DFT results

Task: estimate the r2SCAN meta-GGA result for monoclinic Rb3TlIn2O6 (space group C2/m, monoclinic).
Answer: NN In–O separation 2.24 angstrom, NN Tl–O separation 2.32 angstrom and NN Rb–O separation 2.80 angstrom

Task: estimate the r2SCAN meta-GGA result for orthorhombic LuOsB2 (space group Pnma, orthorhombic).
Answer: density of states at the Fermi level 0.34 per eV per atom

Q: What does r2SCAN meta-GGA give for tetragonal Mg4PtAu3 (space group P4/mmm, tetragonal)?
A: The avg. Bader charge (Mg) is 1.62 e, the avg. Bader charge (Pt) is -1.83 e and the avg. Bader charge (Au) is -1.56 e.

Q: What does r2SCAN meta-GGA give for tetragonal CoPt6Zn (space group P4/mmm, tetragonal)?
A: The mean Co Bader volume is 9.7 Å3, the mean Pt Bader volume is 16.2 Å3 and the mean Zn Bader volume is 9.8 Å3.